DFT results

- an isolated pair of neutral Li and Na atoms, lowest electronic state found, relative to the separate atoms: scalar-relativistic Hartree-Fock (remark: not checked against measurements) energy relative to the separated atoms at R = 2 Å 1.038 eV, energy relative to the separated atoms at R = 2.2 Å 0.567 eV, energy relative to the separated atoms at R = 2.4 Å 0.252 eV
- amorphous Al$_2$O$_3$ surface bearing 7.2 OH groups per nm², Mo(CO)6 adsorbed on a full inhibitor layer of 1,3-dimethylimidazol-2-ylidene (bound by IMe → IMe*; 0.9 per nm²), 1.11 nm² cell: transition-state theory on r2SCAN+rVV10 (remark: not checked against measurements; one patch of a glass that a learned potential made; the slab has a lower form; with estimated vibrations) activation energy of non-dissociative desorption at 250 °C (Arrhenius) 0.75 eV, log10 of the prefactor of molecular desorption in s⁻¹ at 250 °C 16.4, common logarithm of k$_{des}$ in s⁻¹ for the molecularly adsorbed species leaving intact at 150 °C 7.4, common logarithm of k$_{des}$ in s⁻¹ for the molecularly adsorbed species leaving intact at 250 °C 9.2, common logarithm of k$_{des}$ in s⁻¹ for the molecularly adsorbed species leaving intact at 350 °C 10.3
- Al(Me-amd)(CH3) adsorbed on Al-terminated θ-CuAl2(001) precovered with 8.2 N per nm², 1.46 nm² cell, Me-amd: N,N'-dimethylacetamidinate: optB88-vdW//rev-vdW-DF2 (remark: the same calculation in rev-vdW-DF2 missed its lab check on clean surfaces; the surface itself rearranges; the search may have missed a lower arrangement of the layer; may include a further rebuilding of the surface) E$_f$ (vs. Al(s), CH$_4$(g), NH$_3$(g), H$_2$(g)) 1.28 eV
- substitutional O at a site 1.5 Å below the W(100) surface, O relaxes off the site: rev-vdW-DF2 (remark: this method missed its lab check on pure metals; metastable, as a structure with a displaced host atom lies over 1 eV lower) reaction energy for substituting O for W, consuming H$_2$O(g) and releasing H$_2$(g) and W(s) 0.66 eV, segregation energy relative to the equivalent site 4.6 Å below the surface (negative if this site is favored) -2.59 eV
- fluorinated silicate glass (SiOF) containing 7 at.% F (Si$_{36}$F$_8$O$_{68}$ cell), reaction Si-F + NH3 → Si-NH2 + HF of one molecule with one Si-F bond, at one 1.58 Å bond picked as typical, with the attacked Si bonded to F at 1.58, O at 1.60, O at 1.61 and O at 1.61 Å, and the leaving F to 1 Si: r2SCAN on r2SCAN+rVV10 geometries (remark: the same calculation in r2SCAN+rVV10 missed its lab check on reaction energies; the glass is a bond-switching model) E$_{products}$ − E$_{reactants}$ (free molecule and empty glass as reactants, byproduct removed to the gas phase) 0.88 eV
- isolated neutral Co–La atom pair, lowest electronic state found, the interaction energy over the bare nuclei's repulsion: scalar-relativistic r2SCAN (remark: not checked against measurements) interatomic screening function at 0.3 Å separation 0.125, interatomic screening function at 0.35 Å separation 0.0974, interatomic screening function at 0.4 Å separation 0.0779, interatomic screening function at 0.45 Å separation 0.0617, interatomic screening function at 0.5 Å separation 0.0488, interatomic screening function at 0.6 Å separation 0.0317
- amorphous HfO2 between Ti3AlC(001) electrodes, O atom (bonded to 1 Al at 1.87 Å and 2 Hf at 2.10 to 2.11 Å; bonded to the added Al; 2.0 Å into the amorphous HfO2 from the electrode's outer plane) at Al on Ti's site (in the electrode's outer plane) in a stack: PBEsol ΔSCF on r2SCAN geometries (remark: atoms' shifts narrowly missed their lab check; one small model of the interface; the stack's own moments are left out; the oxide's binding energies are probably too high) O 1s binding energy relative to the Fermi level, calibrated to one measured line 531.44 eV
- reaction Ru(hfac)* + O* → Ru* + CF3C(O)2CHC(CF3)O* on Ru(0001), hfac: hexafluoroacetylacetonate: r2SCAN+rVV10//rev-vdW-DF2 (remark: this method puts whole depositions too far uphill) reaction energy for separately adsorbed reactants and products 1.25 eV
- bare Cu2O(111), ordered monolayer of the amine C18H39N (R-NH2 → RNH2*, R = octadecyl), 4.84 molecules per nm², 3 per cell: rev-vdW-DF2 (remark: this kind of calculation missed its lab check; a non-stoichiometric surface may be more stable; not every molecule is bonded to the surface; includes a rearrangement of the surface) height of the monolayer's topmost atom above that of the uncoated surface, excluding hydrogen atoms 21.0 angstrom
- NbN in P-6m2, interstitial H, under 1 bar of H2, if no compound forms: r2SCAN (remark: not checked against measurements) log10 of the equilibrium concentration of dissolved H in atoms per host atom at 100 °C -13.8, log10 of the equilibrium concentration of dissolved H in atoms per host atom at 400 °C -9.4, log10 of the equilibrium concentration of dissolved H in atoms per host atom at 800 °C -7.4
- gaseous Ag(hfac)(NH3), hfac: hexafluoroacetylacetonato: PBE0-D3(BJ) dipole moment μ 9.12 D, HOMO eigenvalue -6.86 eV, calculated ε$_{LUMO}$ − ε$_{HOMO}$ 5.16 eV, zero-point vibrational correction 274.8 kJ mol⁻¹, standard-state entropy at 298 K 558 J/(mol K), harmonic wavenumber of the most intense infrared absorption 1185 cm-1
- rutile TiO2 in P42/mnm, Ag on Ti's site, net spin 0 μB at charge +1 and 1 μB at charge 0: HSE06 (remark: the same atoms are lower as another defect; depends on the cell's size; such values missed their lab check) relaxation energy in charge state +1, from the equilibrium geometry of charge state 0 0.81 eV, dimensionless Huang–Rhys coupling constant S for the defect relaxing in charge state +1 from its charge 0 geometry 20, energy of the effective phonon mode at charge +1, 1D configuration coordinate for the +1/0 transition 31 meV, relaxation energy in charge state 0, from the equilibrium geometry of charge state +1 0.92 eV, dimensionless Huang–Rhys coupling constant S for the defect relaxing in charge state 0 from its charge +1 geometry 22, energy of the effective phonon mode at charge 0, 1D configuration coordinate for the +1/0 transition 34 meV
- amorphous phase of In-Ga-Zn-O with 1:3:2 cation stoichiometry, O atom (bonded to 1 In, 1 Ga and 2 Zn; 2.59 Å from the defect) at an O vacancy holding one H (charge +1; as H on metal; the missing O was bonded to 1 Ga and 3 Zn; nearest metals Ga at 1.7 Å, Zn at 2.1 Å, Zn at 2.1 Å, Zn at 2.3 Å and Ga at 3.0 Å): r2SCAN (remark: not checked against measurements; a learned potential made the glass; without the cell's charged background, about 0.2 eV higher per unit of positive charge; with the core hole its sign may differ) O 1s XPS binding energy shift (initial-state approximation) referenced to the mean of all O sites in the defect-free film 0.08 eV, defect-induced initial-state shift in the O 1s binding energy of the same atom 0.22 eV
- zinc-blende SiGe in F-43m, interstitial C, an ordered alloy, net spin 1 μB at charge +1 and 0 μB at charge 0: r2SCAN + one-dimensional multiphonon theory with HSE06 coupling (remark: other routes probably dominate; such values missed their lab check badly, and real capture can be far faster) direct NMP electron capture cross section, 300 K, charge state +1 1e-22 cm²
- 4H-silicon carbide in P6$_3$mc, Mg$_{Si}$-N$_{C}$ complex, 4H polytype, charge -1, Cs symmetry, atom: the defect's N, with 3 Si and 1 Mg as neighbours: r2SCAN highest local vibrational mode (LVM) frequency with only this atom allowed to move 694 cm-1, ν̃_E (intermediate-stiffness axis, all other atoms fixed) 680 cm-1, Einstein wavenumber along the softest principal axis (all other atoms fixed) 569 cm-1
- thiophene adsorbed on fluorinated monoclinic HfO2(-111), with 18.3 F per nm², coverage 0.76 per nm², intact: RPBE-D3//r2SCAN+rVV10 (remark: not checked against measurements; the surface is metastable, as it has a lower form; a bond of the surface opens) adsorption energy (negative if bound) -0.42 eV
- SiCl on Ir(111): rev-vdW-DF2 q$_{Bader}$(ads) 1.07 e, ΔΦ$_{ads}$ at an area of 1.03 nm² per adsorbate -0.13 eV, highest harmonic vibrational frequency of the adsorbate 624 cm-1
- the gas-phase addition MoOCl4 + HI → Mo(OH)Cl4I: transition-state theory with Eckart tunneling on r2SCAN-D4//ωB97X-D3(BJ) (remark: not checked against measurements; may be far slower at low pressure) log10(k$_∞$/cm³ molecule⁻¹ s⁻¹) at 100 °C -25.5, log10(k$_∞$/cm³ molecule⁻¹ s⁻¹) at 200 °C -23.0, log10(k$_∞$/cm³ molecule⁻¹ s⁻¹) at 300 °C -21.4, log10(k$_∞$/cm³ molecule⁻¹ s⁻¹) at 400 °C -20.2
- amorphous InGaZnO$_4$ generated with a cooling rate of 3 K/ps, H atom (neighbours Zn at 1.65 Å (which has 3 O), Zn at 1.75 Å (5 O); nearest O at 2.69 and 2.70 Å) at an O vacancy holding two H (charge 0; as two H on metals; the missing O was bonded to 1 In, 1 Ga and 1 Zn; nearest metals Zn at 2.1 Å, In at 2.1 Å, Zn at 2.7 Å, Ga at 3.0 Å and Ga at 3.1 Å): r2SCAN (remark: such values missed their lab check, which had only other elements; a learned potential made the glass) ²H C_Q -0.040 MHz, EFG asymmetry parameter η 0.79
- beta-Si3N4 in P63/m, B on Si's site next to O on N's site, in its lowest form at each charge: DD-r2SCAN (remark: not checked against measurements) minimum principal component of the elastic dipole tensor for q = 0 (positive = expansive) -14.9 eV, median of the three elastic dipole tensor eigenvalues for the defect with charge 0 (positive when the crystal tends to expand) -9.2 eV, largest eigenvalue of the defect force-dipole tensor at charge 0 (positive when the defect expands the lattice) 1.5 eV
- product adduct in the gas-phase ligand-exchange reaction of NbI$_5$ with AlH(CH$_3$)$_2$ to give NbHI$_4$ and Al(CH$_3$)$_2$I, singlet: PBE0-D3(BJ)//ωB97X-D3(BJ) (remark: not checked against measurements) ΔH(298 K) relative to separated reactants -146.0 kJ mol⁻¹
- amorphous In-Ga oxide (In:Ga = 3:1), O atom (bonded to 4 In; 3.84 Å from the defect) at an O vacancy holding two H (charge +2; as one H on metal and a hydroxyl; the missing O was bonded to 3 In; nearest metals In at 1.8 Å, In at 2.2 Å, In at 2.3 Å, In at 3.7 Å and In at 3.7 Å): HSE06 on r2SCAN geometries (remark: such values missed their lab check; a learned potential made the glass) NQCC C_Q for ¹⁷O 4.14 MHz
- WOI adsorbed on Si-terminated tetragonal WSi2(112): r2SCAN+rVV10//rev-vdW-DF2 (remark: the same calculation in rev-vdW-DF2 missed its lab check on binding energies) harmonic free energy of adsorption at 10 Pa and 200 °C -4.93 eV, harmonic free energy of adsorption at 10 Pa and 300 °C -4.62 eV, harmonic free energy of adsorption at 10 Pa and 400 °C -4.32 eV
- amorphous SiO2 with 4.1 OH per nm², reaction Mo(CO)6 → Mo(CO)5* + CO at a full inhibitor layer of trimethoxy(propyl)silane (bound by Si(nPr)(OMe)3 + H* → SiC5H13O2* + CH4O; 2.8 per nm²), less one molecule per cell,, 1.45 nm² cell: r2SCAN+rVV10 (remark: one patch of a glass that a learned potential made; the slab has a lower form) interatomic distance between the reacting molybdenum and oxygen atoms at the transition state 2.71 angstrom, interatomic distance between the reacting molybdenum and carbon atoms at the transition state 2.80 angstrom